DFT results

Compound & System & Theory & Remark & Distance to the nearest surface Si atom [Å] \\
\hline
2-atom molybdenum cluster adsorbed on the (2×1)-reconstructed Si(100) surface passivated by one NH₂ and one H per dimer, with all NH₂ aligned on one side of the row & energetically lowest form found, including reactive binding to the surface & r²SCAN+rVV10 & may include a change of the surface itself; an atom lies within the surface; the lowest form lies wholly beneath the top layer; it reacts with the surface, and a lower structure may well be missing & 2.46 \\